Simulation summary

- BaPt2BAs (I4mm, tetragonal): PET-OMat-S (machine-learned potential) (remark: without LO-TO splitting) ω_max(Γ) 407 cm^-1
- Zn2CdHgS3Se (Pm, monoclinic), (001) plane strained biaxially by +1.2%: GW (G0W0 from HSE06) calculated band gap 1.8 eV
- CrRh (Pmma, orthorhombic): HSE03 D(E) averaged from about 0.2 eV below to about 0.2 eV above E_F 0.919 states/eV per atom, average electron speed at the Fermi level 3.995 10⁵ m/s
- ε-Au3In, (001) plane strained biaxially by +0.75%: r2SCAN (remark: doubtful) ΔE vs. the undeformed cell 1.072 meV/atom
- Ca2YS3 (P-3m1, trigonal), under uniaxial strain of -3% in the [0001] direction: r2SCAN cell volume per atom 22 Å^3/atom
- B3 BeSe: DD-r2SCANH calculated band gap 4.1 eV [experiment: band gap = 4.3 eV (adamantine, 300 K)]
- ZnPd2Si2 (C2/m, monoclinic): r2SCAN-L cell volume per atom 16 Å^3/atom
- Ba4CaS5 (I4/mmm, tetragonal): PET-OMat-S+D3(BJ) (machine-learned potential) cell volume per atom 31 Å^3/atom
- Ba2LaZrO6 (C2/m): r2SCAN+SOC D(E) averaged from about 0.2 eV below to about 0.2 eV above E_F 0.967 states/eV per atom
- RhPtZnIn (Pmmm, orthorhombic): HSE06 lowest zone-centre optic mode frequency (negative when imaginary) 100.4 cm^-1
- YScAlN3 (P3m1, trigonal), +2% strain along the [0001] axis, no transverse cell relaxation: LAK hole effective mass m_h* harmonically averaged over directions 0.455 m0, ΔE vs. the undeformed cell 6.386 meV/atom, uniaxial tensile stress (negative in compression) 8.765 GPa
- Ga5AsSb4 (Cm, monoclinic): LDA enthalpy of formation -0.2 eV per atom